Simulation summary

| compound | symmetry | case | theory | remark | result |
|---|---|---|---|---|---|
| Nb₅Ir | Cmmm | using the V₅Ir cell parameters | r²SCAN | - | mean NN distance 2.547 Å; average first-shell bond length around the Nb site 2.672 Å |
| Pb2Zn2S3Te | R3m | on the lattice of Cd2Zn2S3Te | r²SCAN | - | mean NN distance 2.472 Å; average nearest-neighbor distance at the 4-coordinate Pb site 2.797 Å |
| CaBi₂O₆ | P3̄1m | (0001) plane strained biaxially by +1%, remaining dimensions unchanged | HSE06 | - | mean NN distance 2.142 Å; shortest Ca–neighbor distance in the first coordination shell 2.452 Å; longest Ca bond length in the first coordination shell 2.452 Å |
| Sn₃SiGe₄ | Amm2 | (100) plane strained biaxially by +1%, remaining dimensions unchanged | r²SCAN | - | mean NN distance 2.551 Å; shortest Si–neighbor distance in the first coordination shell 2.530 Å; longest Si bond length in the first coordination shell 2.621 Å |
| Ga₄PAs₂Sb | R3m | using the In₄PAs₂Sb cell parameters | r²SCAN | - | mean NN distance 2.619 Å; average nearest-neighbor distance at the 4-coordinate Ga site 2.674 Å |
| Ti₂Ni₃ | C2/m | using the Ti₂Pt₃ cell parameters | r²SCAN | - | mean NN distance 2.573 Å; average nearest-neighbor distance at the 12-coordinate Ni site 2.788 Å |
| Pb₂CdS₃ | Immm | (001) plane strained biaxially by +4.5%, remaining dimensions unchanged | r²SCAN | - | mean NN distance 2.863 Å; shortest Cd–neighbor distance in the first coordination shell 2.793 Å; longest Cd bond length in the first coordination shell 3.081 Å |
| TiPtS₂Se₂ | C2/m | using the SnPtS₂Se₂ cell parameters | r²SCAN+rVV10 | - | mean NN distance 2.482 Å; average nearest-neighbor distance at the 6-coordinate Ti site 2.556 Å |
| KNaTl₂I₄ | P2/m | +3% [100] uniaxial strain, lateral dimensions fixed | r²SCAN | - | mean NN distance 3.443 Å; shortest Na–neighbor distance in the first coordination shell 3.369 Å; longest Na bond length in the first coordination shell 3.427 Å |
| AuF | I4/mmm | - | r²SCAN+rVV10 | doubtful | mean NN distance 2.394 Å; c lattice constant 10.47 Å; average first-shell bond length around the Au site 2.394 Å |
| FeB-type MnB | Pnma | +2% biaxial strain in the (100) plane, other dimensions held | r²SCAN | - | mean NN distance 2.005 Å; shortest Mn–neighbor distance in the first coordination shell 2.186 Å; longest Mn bond length in the first coordination shell 2.269 Å |
| HfTaNb | Imma | using the HfTaW cell parameters | r²SCAN | - | mean NN distance 2.852 Å; average nearest-neighbor distance at the 6-coordinate Nb site 2.702 Å |